Q: What does MACE-MPA-0 (machine-learned potential) give for ZrTaC2 (P4/mmm, tetragonal)?
A: The energy relative to the R-3m order is 43.53 meV/atom.

Task: estimate the r2SCAN result for AuAg (Imma, orthorhombic) (remark: doubtful: it includes the strain energy of another functional's geometry).
Answer: energy relative to the R-3m order -10.48 meV/atom

Q: What does EAM (force field) give for NiFe (Imma)?
A: The energy relative to the R-3m order is -78.16 meV/atom.

Q: What does PET-MAD-S 1.6 (machine-learned potential) give for PtPd (Fd-3m)?
A: The energy relative to the R-3m order is -0.198 meV/atom.

Task: estimate the LAK result for HfZrC2 (P4/mmm) (remark: doubtful: it includes the strain energy of another functional's geometry).
Answer: energy relative to the R-3m order 2.666 meV/atom

Task: estimate the PET-MAD-S 1.6 (machine-learned potential) result for PbCdTe2 (P4/mmm).
Answer: energy relative to the R-3m order 33.98 meV/atom

Q: What does PBE give for BaSrF4 (Fd-3m)?
A: The energy relative to the R-3m order is 0.278 meV/atom.

Task: estimate the PBE result for SnGeTe2 (Imma).
Answer: energy relative to the R-3m order 12.16 meV/atom

Task: estimate the SCAN result for LiSbTe2 (Fd-3m, cubic) (remark: doubtful: it includes the strain energy of another functional's geometry).
Answer: energy relative to the R-3m order -0.218 meV/atom

Q: What does LAK give for ordered Ba0.5Sr0.5O (R-3m, rhombohedral) (P2/m-ordered) (remark: doubtful: it includes the strain energy of another functional's geometry)?
A: The energy relative to the R-3m order is -0.033 meV/atom.

Q: What does EAM (force field) give for CoFe (Imma)?
A: The energy relative to the R-3m order is 4.275 meV/atom.

Task: estimate the PBE0 result for ordered Mg0.5Zn0.5Se (Imma, orthorhombic) (remark: doubtful: it includes the strain energy of another functional's geometry).
Answer: energy relative to the R-3m order 2.162 meV/atom